[PBEsol] PbSnGe₇Si (Cm): density of states within about 0.4 eV of the Fermi level = 0.086 states/eV per atom, highest zone-centre vibration of the computed cell = 347.1 cm⁻¹, energy of mixing from Sn2Ge7Si and Pb2Ge7Si in the Imm2 structure = 0.953 meV/atom
[r2SCAN] Cr₅W (Cmmm) (remark: doubtful: two programs disagree under PBEsol): density of states within about 0.4 eV of the Fermi level = 0.227 states/eV per atom
[LDA] AlLa (P2₁/m): density of states within about 0.4 eV of the Fermi level = 1.176 states/eV per atom
[PBEsol] InAgZr (Cmcm): density of states within about 0.4 eV of the Fermi level = 0.664 states/eV per atom
[LDA] ZnCuMg₄ (I422): density of states within about 0.4 eV of the Fermi level = 0.329 states/eV per atom
[r2SCAN] Al₃Ti (P1̄): density of states within about 0.4 eV of the Fermi level = 0.430 states/eV per atom, highest zone-centre vibration of the computed cell = 374.0 cm⁻¹
[OFR2] LaNi2Si2 (I4/mmm): density of states within about 0.4 eV of the Fermi level = 0.796 states/eV per atom
[HSEsol] Zn₆AuPdIr₄ (I4/mmm): density of states within about 0.4 eV of the Fermi level = 0.275 states/eV per atom
[HSE06] Sr2MoH2 (Fmmm): density of states within about 0.4 eV of the Fermi level = 0.401 states/eV per atom, spin polarisation near the Fermi level = -15.01 %, highest zone-centre vibration of the computed cell = 953.2 cm⁻¹, largest spin moment on one atom = 4.338 μB
[HSE12] AgCuV₁₀ (C2/m): density of states within about 0.4 eV of the Fermi level = 0.539 states/eV per atom
[HISS] ordered Ba₀.₂₅Ca₀.₇₅Pb₂ (R32): density of states within about 0.4 eV of the Fermi level = 0.341 states/eV per atom
[WC] PbPd₃ (Pm3̄m): density of states within about 0.4 eV of the Fermi level = 0.447 states/eV per atom
[HSE06] MoNbTi₆C₄ (R3m): density of states within about 0.4 eV of the Fermi level = 0.484 states/eV per atom
[HSE06] SnCu₂Rh (C2/m): density of states within about 0.4 eV of the Fermi level = 0.389 states/eV per atom
[WC] Co4Hf3V (Im-3m): density of states within about 0.4 eV of the Fermi level = 0.865 states/eV per atom, spin polarisation near the Fermi level = 43.69 %, largest spin moment on one atom = 1.478 μB
[HSE06] CaGa2 (P63/mmc): density of states within about 0.4 eV of the Fermi level = 0.096 states/eV per atom
[PBEsol] Sr2N2H (C2/c): density of states within about 0.4 eV of the Fermi level = 0.397 states/eV per atom
[TM] Au₉Nb₂Hf (P3̄m1), constrained to the Nb₂VAu₉ lattice (remark: doubtful: a missing or small moment may come from starting with too little spin, or none): density of states within about 0.4 eV of the Fermi level = 1.387 states/eV per atom
[PBEsol] ZrMnCo3Cu (R3m): density of states within about 0.4 eV of the Fermi level = 1.101 states/eV per atom, spin polarisation near the Fermi level = -22.49 %, shear modulus (Hill average) = 83.87 GPa, Young's modulus (Hill average) = 217.5 GPa, highest zone-centre vibration of the computed cell = 371.3 cm⁻¹, largest spin moment on one atom = 2.375 μB
[optPBE-vdW] Cu4SiGeTe6 (Cm): density of states within about 0.4 eV of the Fermi level = 0.275 states/eV per atom, energy of mixing from Cu2GeTe3 and Cu2SiTe3 in the Imm2 structure = -1.214 meV/atom
[r²SCAN+SOC] SnCu₄Sc (F4̄3m): density of states within about 0.4 eV of the Fermi level = 0.565 states/eV per atom
[HSE06] Si3Sb4 (Fd-3m): density of states within about 0.4 eV of the Fermi level = 0.510 states/eV per atom
[PBEsol] Cu₂V₃ (I4/mmm): density of states within about 0.4 eV of the Fermi level = 0.757 states/eV per atom, highest zone-centre vibration of the computed cell = 319.3 cm⁻¹
[BLYP] Al₂Zn₂Sr (Fmmm): density of states within about 0.4 eV of the Fermi level = 0.412 states/eV per atom
[MS-B86bl] AuCuSb₄ (Fdd2): density of states within about 0.4 eV of the Fermi level = 0.419 states/eV per atom, energy of mixing from CuSb2 and AuSb2 in the Pnnm structure = -1.235 meV/atom
[WC] RuAl5 (I4/mcm): density of states within about 0.4 eV of the Fermi level = 0.452 states/eV per atom
[r2SCAN] CSi₃ (P2/m): density of states within about 0.4 eV of the Fermi level = 0.132 states/eV per atom, highest zone-centre vibration of the computed cell = 789.5 cm⁻¹
[PBEsol] WMo5C6 (P-6m2): density of states within about 0.4 eV of the Fermi level = 0.219 states/eV per atom, shear modulus (Hill average) = 261.9 GPa, Young's modulus (Hill average) = 638.7 GPa, elastic constant C11 = 664.2 GPa, elastic constant C12 = 229.9 GPa, elastic constant C13 = 183.7 GPa
[HSE06] Sn₂In₃GeSb₃ (R3): density of states within about 0.4 eV of the Fermi level = 0.321 states/eV per atom, highest zone-centre vibration of the computed cell = 154.9 cm⁻¹, energy of mixing from InSnSb and InGeSb in the P3m1 structure = 7.085 meV/atom
[vdW-DF3-opt1] ZrYN₂ (C2/m): density of states within about 0.4 eV of the Fermi level = 0.247 states/eV per atom
[r2SCAN] AgAuCaSi₂ (F222): density of states within about 0.4 eV of the Fermi level = 0.269 states/eV per atom, highest zone-centre vibration of the computed cell = 452.5 cm⁻¹
[r²SCAN+SOC] CdI2-type PdTe₂: density of states within about 0.4 eV of the Fermi level = 0.473 states/eV per atom